Calculated properties

HoRb3Sc2Te6 (C2/m) | r²SCAN+rVV10 | mh* (∥ a) 0.34 m_e | hole mass along the b-axis 0.34 m_e | hole effective mass perpendicular to the ab plane 2.9 m_e
GaRuSrZn2 (P4/mmm) | r2SCAN meta-GGA | Re εr at 633 nm wavelength 8.9 | imaginary part of the dielectric function at 633 nm 5.0
Ca3Hg2 (P4/mbm) | r2SCAN meta-GGA | NN Ca–Hg separation 3.22 Å
In4Mg3Pd4 (Immm) | r2SCAN meta-GGA | mean Bader atomic volume of magnesium 6.4 Å^3 | mean Bader atomic volume of palladium 25.5 Å^3 | mean Bader atomic volume of indium 21.7 Å^3
Be2CaRb2Se4 (C2/m) | r²SCAN+rVV10 | hole mass along the b-axis 0.31 m_e | mh at 14° to the (100) plane normal 6.9 m_e | mh at 14° to [001] 15 m_e
Co2NiPt8 (C2/m) | r2SCAN meta-GGA | ρλ along the worst axis 15.3 ×10⁻¹⁶ Ω m² | transport spin polarisation 5 %
V3PtN (Pmmm) | r2SCAN meta-GGA | electric field gradient Vzz at N -1.37 ×10²¹ V/m² | EFG asymmetry (N) 0.73 | N quadrupolar coupling constant CQ (absolute value) 0.676 MHz | position of the highest-frequency peak in the nitrogen NQR spectrum 0.630 MHz
BaIrRhZn (R3m) | r2SCAN meta-GGA | intraband plasma frequency 3.56 eV | vF,rms 3.85 ×10⁵ m/s | ρλ 20.0 ×10⁻¹⁶ Ω m² | minimum plasma energy ħω_p 1.84 eV | largest intraband plasma frequency 4.16 eV | ρ × λ (best axis) 14.3 ×10⁻¹⁶ Ω m²
InO6V2 (P-1) | r²SCAN+U | second-order elastic constant C45 0.5 GPa | second-order elastic constant C46 1.1 GPa | second-order elastic constant C56 -4.7 GPa
Er2PrRb3S6 (C2/m) | r²SCAN+rVV10 | mean Bader atomic volume of rubidium 27.3 Å^3 | mean Bader atomic volume of praseodymium 19.8 Å^3 | mean Bader atomic volume of erbium 15.1 Å^3 | mean Bader atomic volume of sulfur 32.8 Å^3
Se4SnY2 (C2/m) | r²SCAN+rVV10 | second-order elastic constant C44 23.3 GPa | second-order elastic constant C55 23.2 GPa | second-order elastic constant C66 21.8 GPa | second-order elastic constant C15 -0.6 GPa | second-order elastic constant C25 -1.6 GPa | second-order elastic constant C35 1.1 GPa
IrRh2Zn8 (Immm) | r2SCAN meta-GGA | ε2^inter(0.5 eV) 39 | ε2^inter(0.75 eV) 42 | ε2^inter(1 eV) 23 | ε2^inter(1.25 eV) 24 | ε2^inter(1.5 eV) 22 | ε2^inter(2 eV) 16
Si4W3Zr2 (P2_1/c) | r2SCAN meta-GGA | total DOS at the Fermi energy calculated with SOC 0.53 per eV per atom | E_coh with spin-orbit coupling 6.38 eV/atom
CaS (P6_3/mmc) | r2SCAN meta-GGA | mn* parallel to the (001) plane 0.47 m_e | electron mass parallel to the c-axis 0.76 m_e
B2NbRu5Y2 (P4/mbm) | r2SCAN meta-GGA | Y 4d PDOS per atom integrated over occupied states 2.1 | Y 4d-band center vs. EF (occupied states) -2.42 eV | Nb 4d PDOS per atom integrated over occupied states 4.0 | Nb 4d-band center vs. EF (occupied states) -2.57 eV | Ru 4d PDOS per atom integrated over occupied states 7.3 | Ru 4d-band center vs. EF (occupied states) -2.27 eV
Ba2H18Mg7 (P-1) | r²SCAN+SOC | valence-band spin splitting 0.00 meV | α (VB spin splitting) 0.00 eV Å | spin splitting of the conduction band 0.00 meV | conduction band spin splitting parameter αc 0.00 eV Å
MgB2O4 (Pbcn) | r2SCAN meta-GGA | electron mass parallel to the c-axis 0.40 m_e | electron effective mass along the b axis 0.57 m_e | electron effective mass along a 0.57 m_e
C16H14N6O (P-1) | HSE06 hybrid DFT | calculated band gap Eg 4.8 eV
CsI6Li2Sc (R-3) | HSE06 hybrid DFT | calculated band gap Eg 3.5 eV
InLaNi (P-62m) | r2SCAN meta-GGA | G-modulus 25.6 GPa | tensile modulus 69.2 GPa | ν 0.35 | ρ 7.74 g cm⁻³ | inverse volume compressibility 76.5 GPa | universal elastic anisotropy (AU) 1.4
C18H10Br2N2O2S (C2/c) | r²SCAN+rVV10 | average volume per atom 11 Å³/atom
Ga2S2Se2Sr (Cccm) | r²SCAN+rVV10 | electron density-of-states effective mass 0.44 m_e | Nc at room temperature 7.3e+18 cm^-3 | ΔE to next CB 0.96 eV | mh 0.84 m_e | valence-band density-of-states effective mass 1.7 m_e | Nv at room temperature 5.8e+19 cm^-3
Cs2LiHSe (Amm2) | r²SCAN+rVV10 | energy separation between the two highest valence bands 0.00 eV
Y2ScMg (P4/mmm) | r2SCAN meta-GGA | electric field gradient Vzz at Y -1.10 ×10²¹ V/m² | EFG asymmetry (Y) 0.00 | electric field gradient Vzz at Sc 1.02 ×10²¹ V/m² | EFG asymmetry (Sc) 0.00 | Sc quadrupolar coupling constant CQ (absolute value) 5.41 MHz | position of the highest-frequency peak in the scandium NQR spectrum 1.16 MHz
A-site-ordered perovskite Cr4LaMn3O12 | r²SCAN+U | paramagnetic Curie–Weiss temperature 93 K
Zr6RuAl2 (P-62m) | r2SCAN meta-GGA | ε2^inter(0.5 eV) 80 | ε2^inter(0.75 eV) 49 | ε2^inter(1 eV) 34 | ε2^inter(1.25 eV) 26 | ε2^inter(1.5 eV) 23 | ε2^inter(2 eV) 20
Sr6Co5O15 (C2) | r²SCAN+U | spin splitting between the valence band edges 0.01 eV | absolute difference between majority- and minority-spin CBM energies 0.38 eV
AlGe (Cm) | r2SCAN meta-GGA | intraband plasma frequency 6.02 eV | vF,rms 12.5 ×10⁵ m/s | ρλ 18.4 ×10⁻¹⁶ Ω m² | minimum plasma energy ħω_p 1.58 eV | largest intraband plasma frequency 9.50 eV | ρ × λ (best axis) 8.37 ×10⁻¹⁶ Ω m²
RbGdMgTe3 (Cmcm) | r²SCAN+rVV10 | VBM-referenced center of mass of the occupied Te 5s partial DOS -10.03 eV | Te 5p PDOS per atom integrated over occupied states 4.9 | VBM-referenced center of mass of the occupied Te 5p partial DOS -1.58 eV
CdIn2UCl8 (P2/m) | HSE06 hybrid DFT | highest U on-site moment magnitude within atom-centered spheres 1.87 Bohr magnetons
As2RuZr6 (P-62m) | r2SCAN meta-GGA | mean Bader charge on zirconium atoms 1.02 e | mean Bader charge on ruthenium atoms -2.39 e | mean Bader charge on arsenic atoms -1.87 e
AuPd4W (Pmmm) | r2SCAN meta-GGA | N_5d(EF) of W in states/(eV·W atom) 1.04 | N_4d(EF) of Pd in states/(eV·Pd atom) 0.35 | N_5d(EF) of Au in states/(eV·Au atom) 0.16